First-principles data

CH₂F₂ adsorbed on the clean Cu(111) surface, associative (non-dissociative) adsorption at 1.14 nm⁻² | r²SCAN+rVV10 | shortest nonbonded F···Cu distance between adsorbate F and surface Cu: 2.87 Å | maximum adsorption-induced C–F bond length change: 0.005 Å | maximum adsorption-induced C–H bond length change: 0.003 Å